Q: What does PBEsol give for the hcp Au(0001) surface (space group P63/mmc) (thickness t = 7.2 Å)?
A: The electronic DOS in a window of about ±0.2 eV centered on the Fermi energy is 0.323 states/eV per atom.

Q: What does PBEsol give for the (100) surface of GaAl (space group Cmmm) (6.1 Å film)?
A: The nearest-neighbor distance averaged over all atoms is 2.826 Å, the film thickness t from the outermost nuclear positions is 4.257 Å and the shortest interatomic contact is 2.768 Å.

Task: estimate the HSE06 result for a substitutional Ta impurity at the Ti site in SnTiS3Se (space group P3m1) (1 in every 4 substituted) (remark: doubtful).
Answer: net magnetic moment of the simulation cell (spin only) 0.500 μB and highest spin moment of any atom 0.132 μB

Q: What does PBEsol give for the ordered Ge0.5Si0.5O2(1 1 0) surface (space group I41md) (thickness t = 6.5 Å)?
A: The surface formation energy is 1.10 J/m2.